DFT results

[r2SCAN meta-GGA] Ag2CuAl4 (space group R3m), -2% biaxial strain in the (0001) plane: out-of-plane strain normal to (0001) = 1.518 %